crystal; symmetry; method; remark; excess enthalpy over a mechanical mixture of Cm MgZn2O3 and Cm MgCd2O3 [meV per atom]
Mg2ZnCd3O6; Cm, no. 8; PBE; doubtful: it includes the strain energy of another functional's geometry; -2.114
Mg2Zn3CdO6; Cm; LDA; doubtful: it includes the strain energy of another functional's geometry; 17.79
MgZnCdO3; Cm, no. 8; r2SCAN; doubtful: it includes the strain energy of another functional's geometry; -2.362